{"compound": "B2O3", "space_group": "#9", "experiment": "B2O3 (phase not stated): formation enthalpy = -1263.6 kJ/mol (298 K)", "method": "DFT (r2SCAN)", "formation energy per atom [eV atom⁻¹]": -2.50}
{"compound": "TlSbO2", "space_group": "#74", "method": "HSE06+D3", "formation energy per atom [eV atom⁻¹]": -1.04}
{"compound": "Li6MgSi2", "space_group": "P3m1", "method": "DFT-PBE", "formation energy per atom [eV atom⁻¹]": -0.25}
{"compound": "HfLu2CaO6", "space_group": "#4", "method": "DFT (r2SCAN)", "formation energy per atom [eV atom⁻¹]": -3.71}
{"compound": "chalcopyrite SnMgP2", "method": "DFT-PBE", "formation energy per atom [eV atom⁻¹]": -0.34}
{"compound": "WRe", "space_group": "Pm-3m", "method": "DFT-PBE", "formation energy per atom [eV atom⁻¹]": 0.09}
{"compound": "UMo7", "space_group": "Im-3m", "method": "DFT-PBE", "formation energy per atom [eV atom⁻¹]": 0.09}
{"compound": "MnBeK4S4", "space_group": "#131", "method": "DFT (r2SCAN)", "formation energy per atom [eV atom⁻¹]": -1.27}
{"compound": "MgSrSi", "space_group": "#189", "method": "LAK", "formation energy per atom [eV atom⁻¹]": -0.33}
{"compound": "HfGaTe", "space_group": "#129", "method": "DFT-PBE", "formation energy per atom [eV atom⁻¹]": -0.55}
{"compound": "Mn2Ag3Li3Cl10", "space_group": "#12", "method": "r²SCAN+U+rVV10", "formation energy per atom [eV atom⁻¹]": -1.42}
{"compound": "GaTa3C2", "space_group": "#194", "method": "DFT (r2SCAN)", "formation energy per atom [eV atom⁻¹]": -0.63}
{"compound": "BaSF", "space_group": "#12", "method": "r²SCAN+rVV10", "formation energy per atom [eV atom⁻¹]": -2.98}
{"compound": "MnGdSi", "space_group": "#129", "method": "DFT-PBE", "formation energy per atom [eV atom⁻¹]": -0.55}
{"compound": "Lu2FeP2", "space_group": "Pn-3m", "method": "DFT-PBE", "formation energy per atom [eV atom⁻¹]": -0.77}
{"compound": "Sr2GaSbO6", "space_group": "R-3", "method": "DFT (r2SCAN)", "formation energy per atom [eV atom⁻¹]": -2.47}